Computed values

the gas-phase dissociative electron attachment e⁻ + NbF4(NEtMe) → NbF4⁻ + NEtMe was studied in r2SCAN-D4//ωB97X-D3(BJ) (remark: not checked against measurements), where its thermochemical threshold energy at 0 K equals 1.74 eV.

the gas-phase dissociative electron attachment e⁻ + SeMe(OSiMe3) → SeMe⁻ + OSiMe3 was studied in PBE0-D3(BJ)//ωB97X-D3(BJ) (remark: not checked against measurements), where its thermochemical threshold energy at 0 K equals 1.06 eV.

Within PBE0-D3(BJ)//ωB97X-D3(BJ), the gas-phase ion-pair formation e⁻ + Co(NH2)(iPr-amd) → Co(iPr-amd)⁺ + NH2⁻ + e⁻ (iPr-amd: N,N'-diisopropylacetamidinato) (remark: not checked against measurements) is found to have a thermochemical threshold energy at 0 K of 8.81 eV.

the gas-phase dissociative ionization e⁻ + Cu(nacnac)(SMe2) → Cu(SMe2) + nacnac⁺ (rearranged) + 2 e⁻ (nacnac: N,N'-dimethyl-2,4-pentanediiminato) was studied in B2GP-PLYP-D3(BJ)//ωB97X-D3(BJ) (remark: not checked against measurements), where its thermochemical threshold energy at 0 K equals 8.59 eV.

Within B2GP-PLYP-D3(BJ)//ωB97X-D3(BJ), the gas-phase dissociative ionization e⁻ + VCl3(NHtBu) → VCl2(NHtBu) + Cl⁺ + 2 e⁻ (remark: not checked against measurements; spin-contaminated) is found to have a thermochemical threshold energy at 0 K of 15.73 eV.

the gas-phase dissociative ionization e⁻ + NbCl5(PMe3) → NbCl5 + PMe3⁺ + 2 e⁻ was studied in PBE0-D3(BJ)//ωB97X-D3(BJ) (remark: not checked against measurements), where its thermochemical threshold energy at 0 K equals 8.97 eV.

the gas-phase dissociative ionization e⁻ + MgCp(SMe) → MgCp + SMe⁺ (rearranged) + 2 e⁻ was studied in CCSD(T)//ωB97X-D3(BJ) (remark: not checked against measurements), where its thermochemical threshold energy at 0 K equals 11.16 eV.

the gas-phase dissociative electron attachment e⁻ + SnMe3(NSi2H6) → SnMe3⁻ + NSi2H6 was studied in CCSD(T)//ωB97X-D3(BJ) (remark: not checked against measurements), where its thermochemical threshold energy at 0 K equals 2.28 eV.

Within CCSD(T)//ωB97X-D3(BJ), the electron-induced dipolar dissociation of gaseous CoF(CO)₃ into F⁻ and Co(CO)₃⁺ (remark: not checked against measurements; some of this molecule's thresholds have a large triples correction; a ground state's spin is unsure) is found to have a thermochemical threshold energy at 0 K of 8.23 eV.

Within ωB97M-V//ωB97X-D3(BJ), the gas-phase dissociative ionization e⁻ + Pt(CO)3(SMe2) → Pt(CO)3⁺ + Me2S + 2 e⁻ (remark: not checked against measurements) is found to have a thermochemical threshold energy at 0 K of 8.85 eV.

Within ωB97M-V//ωB97X-D3(BJ), the gas-phase dissociative ionization e⁻ + WCl5(NHtBu) → WCl5⁺ + NHtBu + 2 e⁻ (remark: not checked against measurements) is found to have a thermochemical threshold energy at 0 K of 10.82 eV.

Within B2GP-PLYP-D3(BJ)//ωB97X-D3(BJ), the gas-phase dissociative electron attachment e⁻ + Pt(OH)(hfac) → Pt(OH)⁻ + hfac (hfac: hexafluoroacetylacetonato) (remark: not checked against measurements) is found to have a thermochemical threshold energy at 0 K of 1.84 eV.

the gas-phase dissociative electron attachment e⁻ + Zr(NMe2)3(O2CH) → Zr(NMe2)2(O2CH)⁻ + NMe2 was studied in r2SCAN-D4//ωB97X-D3(BJ) (remark: not checked against measurements), where its thermochemical threshold energy at 0 K equals 3.42 eV.

electron ionization of gaseous CHF₂CF₂CHF₂ with neutral loss of CHF₂CF₂ to leave CHF₂⁺ and 2 free electrons (parent molecule: 1,1,2,2,3,3-hexafluoropropane) was studied in CCSD(T)//ωB97X-D3(BJ), where its thermochemical threshold energy at 0 K equals 12.68 eV.

Within r2SCAN-D4//ωB97X-D3(BJ), the gas-phase dissociative electron attachment e⁻ + Mg(EtCp)F → Mg(EtCp) + F⁻ (remark: not checked against measurements) is found to have a thermochemical threshold energy at 0 K of 2.70 eV.

Within ωB97M-V//ωB97X-D3(BJ), the gas-phase dissociative electron attachment e⁻ + LaCl2(NiPr2) → LaCl(NiPr2)⁻ + Cl (remark: not checked against measurements) is found to have a thermochemical threshold energy at 0 K of 4.68 eV.

the gas-phase dissociative ionization e⁻ + Pt(CO)2(NMe3) → Pt(CO)(NMe3)⁺ + CO + 2 e⁻ was studied in B2GP-PLYP-D3(BJ)//ωB97X-D3(BJ) (remark: not checked against measurements), where its thermochemical threshold energy at 0 K equals 8.49 eV.

Within B2GP-PLYP-D3(BJ)//ωB97X-D3(BJ), the gas-phase dissociative ionization e⁻ + Ni(OH)(dmamp) → Ni(dmamp) + OH⁺ + 2 e⁻ (dmamp: 1-dimethylamino-2-methyl-2-propoxo) (remark: not checked against measurements; spin-contaminated; an electronic state is unsure) is found to have a thermochemical threshold energy at 0 K of 17.75 eV.

the gas-phase ion-pair formation e⁻ + SbH2(SMe) → SbH2⁻ + SMe⁺ (rearranged) + e⁻ was studied in CCSD(T)//ωB97X-D3(BJ) (remark: not checked against measurements), where its thermochemical threshold energy at 0 K equals 8.88 eV.

isopropyl anion formation by dissociative electron capture on gas-phase V(iPr)Cl₃, with neutral VCl₃ was studied in CCSD(T)//ωB97X-D3(BJ) (remark: not checked against measurements; some of this molecule's thresholds have a large triples correction), where its thermochemical threshold energy at 0 K equals 2.14 eV.

Within B2GP-PLYP-D3(BJ)//ωB97X-D3(BJ), the gas-phase dissociative ionization e⁻ + AlMe2(hmds) → AlMe(hmds)⁺ (rearranged) + CH3 + 2 e⁻ (hmds: bis(trimethylsilyl)amido) (remark: not checked against measurements) is found to have a thermochemical threshold energy at 0 K of 8.87 eV.

the gas-phase dissociative electron attachment e⁻ + SnH(NMe2)2 → SnH(NMe2)⁻ + NMe2 was studied in CCSD(T)//ωB97X-D3(BJ) (remark: not checked against measurements), where its thermochemical threshold energy at 0 K equals 0.42 eV.

the gas-phase dissociative ionization e⁻ + Bi(NMe2) → Bi + NMe2⁺ (rearranged) + 2 e⁻ was studied in r2SCAN-D4//ωB97X-D3(BJ) (remark: not checked against measurements; a ground state's spin is unsure), where its thermochemical threshold energy at 0 K equals 7.43 eV.

the gas-phase dissociative ionization e⁻ + Sc(NH2)(NEtMe)2 → Sc(NH2)(NEtMe) + NEtMe⁺ (rearranged) + 2 e⁻ was studied in PBE0-D3(BJ)//ωB97X-D3(BJ) (remark: not checked against measurements), where its thermochemical threshold energy at 0 K equals 8.84 eV.